DFT results

r2SCAN+rVV10 run on Cd7Te8Zn (#216), Fe interstitial defect (Fe_{i}) finished: total magnetic moment of the cell with one extra Fe atom relative to the pristine cell = 2.07 Bohr magnetons
r2SCAN run on Fe14MnSi (#65), Fe interstitial (Fe_{i}) finished: total magnetic moment of the cell with one extra Fe atom relative to the pristine cell = -2.49 Bohr magnetons